Computed values

baddeleyite-type HfO2, interstitial Cu, charge 0, spin 1/2, about C1 symmetry, nucleus: O with 4 Hf at 2.12 to 2.30 Å, 2.86 Å from the atom with the most spin / HSE06 (remark: this charge is never the stable one) / isotropic ¹⁷O hyperfine constant A_iso -14.9 MHz / ¹⁷O anisotropic HFCC A_aniso (A∥ = A_iso + 2A_aniso) -7.70 MHz / e²qQ/h for ¹⁷O -0.45 MHz / EFG asymmetry (Vxx − Vyy)/Vzz 0.67 / Voronoi spin population of the atom 0.068 electrons / integrated s spin density inside the atomic PAW sphere 0.002 electrons
α-quartz SiO2 [P3221], P on O's site, charge 0, spin 1/2, about C1 symmetry, nucleus: O with 2 Si at 1.61 to 1.62 Å, 3.01 Å from the atom with the most spin / PBEsol on HSE06 geometries / isotropic ¹⁷O hyperfine constant A_iso -6.97 MHz / ¹⁷O anisotropic HFCC A_aniso (A∥ = A_iso + 2A_aniso) -3.71 MHz / e²qQ/h for ¹⁷O -4.70 MHz / Voronoi spin population of the atom 0.026 electrons
α-Al2O3 [R-3c], C on Al's site next to a vacancy of O, charge 0, spin 1/2, about C1 symmetry, nucleus: O with 4 Al at 1.80 to 2.03 Å, 2.41 Å from the atom with the most spin / PBEsol on HSE06 geometries (remark: this charge is never the stable one) / isotropic ¹⁷O hyperfine constant A_iso -13.3 MHz / ¹⁷O anisotropic HFCC A_aniso (A∥ = A_iso + 2A_aniso) -6.84 MHz / e²qQ/h for ¹⁷O 2.51 MHz / Voronoi spin population of the atom 0.043 electrons